1. Ga2CuAgO4 (R-3m, rhombohedral): an independent-particle absorption spectrum (r2SCAN, shifted to HSE06's gap) high-frequency dielectric constant ε∞ in the independent-particle approximation 4.68, static birefringence Δn (IPA) 0.142, long-wavelength refractive index (IPA) 2.16, polarization-dependent absorption edge shift 0.20 eV, calculated energy of the absorption threshold above the fundamental gap 2.30 eV
2. Zn4RbAs3 (R-3m, rhombohedral): r2SCAN+rVV10 with independent particles and r2SCAN+rVV10's gap high-frequency dielectric constant ε∞ in the independent-particle approximation 12.22, polarization-dependent absorption edge shift 0.36 eV
3. InSbO4 (I41md, tetragonal): r2SCAN+rVV10 with independent particles and HSE06's gap high-frequency dielectric constant ε∞ in the independent-particle approximation 3.89, polarization-dependent absorption edge shift 0.51 eV, photovoltaic efficiency limit for an absorber thickness of 500 nm 5.5 %, linear absorption coefficient at a wavelength of 589 nm 0.00 per μm
4. HgRaTeS (P63mc, hexagonal): r2SCAN with independent particles and vdW-DF-cx's gap high-frequency dielectric constant ε∞ in the independent-particle approximation 9.86, polarization-dependent absorption edge shift 0.35 eV